Calculated properties

## NiHg (space group Pm-3m)
r²SCAN results
interband contribution to ε2 at 0.5 eV: 25
interband contribution to ε2 at 0.75 eV: 20
interband contribution to ε2 at 1 eV: 20
interband contribution to ε2 at 1.25 eV: 15
interband contribution to ε2 at 1.5 eV: 15
interband contribution to ε2 at 2 eV: 8.6